Computed values

Compound & Method & Remark & Result & measured \\
\hline
CdSe (000-1)/Au interface & r2SCAN with HSE06 band edges & this method failed a lab check: a barrier's change between two contacts on one III–V crystal; this method failed a lab check: a barrier's change between two nitrides or other such compounds on Si or Ge & Schottky barrier to the conduction band 0.0393 eV; Schottky barrier to the valence band 1.38 eV & Au on CdSe: Schottky barrier for electrons = 0.49 eV (300 K) \\
Os(0001) on Ti-ended PbTiO3(100) (tetragonal perovskite structure) & r2SCAN+rVV10 with HSE06 band edges & - & Schottky barrier to the conduction band 0.618 eV & - \\